compound & symmetry & theory & elastic shear modulus [GPa] & Young's modulus (Y) [GPa] \\
\hline
La2Pd6P3 & P-62m & r2SCAN meta-GGA & 49 & 130 \\
monoclinic Th$_4$Ni$_2$InGe$_4$ & #12 & r2SCAN meta-GGA & 34 & 91 \\
orthorhombic Y$_2$Al$_3$Si & #25 & r2SCAN meta-GGA & 51 & 126 \\
monoclinic Rb$_2$(SH)Br & #11 & r2SCAN+rVV10 & 6 & 17 \\
orthorhombic RbGdHgSe$_3$ & #63 & r2SCAN meta-GGA & 15 & 36 \\
tetragonal CaCu$_6$Ge$_2$ & #139 & r2SCAN+rVV10 & 43 & 115 \\
monoclinic Pd$_6$Au$_2$Al & #12 & r2SCAN meta-GGA & 42 & 117 \\
orthorhombic NiFeO(PO$_4$) & #62 & r2SCAN+U+rVV10 & 65 & 170 \\
monoclinic Ca$_5$VO$_6$ & #12 & r2SCAN meta-GGA & 85 & 208 \\
hexagonal Gd$_2$O$_2$S & #164 & r2SCAN meta-GGA & 66 & 167 \\
monoclinic Y$_4$CO$_3$ & #13 & r2SCAN meta-GGA & 100 & 245 \\
FeTi2O2(PO4)2 & P21/c & r2SCAN+U & 47 & 122 \\
orthorhombic BaAu$_2$SiSe$_4$ & #20 & r2SCAN+rVV10 & 13 & 35 \\
monoclinic Sr$_5$FeMo$_4$O$_{15}$ & #12 & r2SCAN meta-GGA & 91 & 235 \\
orthorhombic Sc$_2$Ni$_3$Ge$_5$ & #72 & r2SCAN meta-GGA & 46 & 123 \\
tetragonal FeCo$_4$Al$_3$ & #123 & r2SCAN meta-GGA & 127 & 313 \\
orthorhombic La$_3$Pt$_4$In$_4$ & #71 & r2SCAN meta-GGA & 21 & 59 \\
orthorhombic MgSO$_4$ & #62 & r2SCAN meta-GGA & 50 & 122 \\
orthorhombic CrNi$_2$B$_4$ & #71 & r2SCAN meta-GGA & 153 & 383 \\
monoclinic Ti$_3$Nb$_2$MoB$_4$ & #10 & r2SCAN meta-GGA & 164 & 397 \\
tetragonal SmTiGe & #139 & r2SCAN meta-GGA & 55 & 136 \\
hexagonal V$_5$Ge$_3$B & #193 & r2SCAN meta-GGA & 128 & 293 \\
orthorhombic TiV$_2$C$_3$ & #71 & r2SCAN meta-GGA & 218 & 527 \\
orthorhombic Ti$_2$ZnSi$_4$ & #63 & r2SCAN meta-GGA & 103 & 244 \\
cubic Pr$_2$Pd$_{21}$P$_6$ & #225 & r2SCAN meta-GGA & 41 & 113 \\
trigonal Ca$_3$Ag$_2$Zn$_2$P$_4$ & #164 & r2SCAN meta-GGA & 41 & 103 \\
cubic In$_4$GeS$_4$ & #205 & r2SCAN meta-GGA & 19 & 49 \\
orthorhombic Cs$_2$WF$_7$ & #62 & r2SCAN+U & 6 & 16 \\
Pb3Te2Br2 & R-3m & r2SCAN+rVV10 & 13 & 34 \\
orthorhombic HfTaB$_2$ & #38 & r2SCAN meta-GGA & 197 & 467 \\
orthorhombic Dy$_4$AsTe$_3$ & #65 & r2SCAN+rVV10 & 39 & 100 \\
Ag5Au2Al & Pbam & r2SCAN meta-GGA & 28 & 78 \\